Computed values

MgSc2InN (space group P4/mmm, #123), neutral Sc-on-Mg antisite (ScMg), pure-element reservoirs, 30-atom supercell by HSE06 (remark: doubtful: it includes the strain energy of another functional's geometry) -> formation enthalpy -1.07 eV
Sc5CN4(110) slab (space group I4/m, #87), d_slab = 10.1 Å by MACE-MPA-0 (machine-learned potential) -> specific surface energy 1.80 J m-2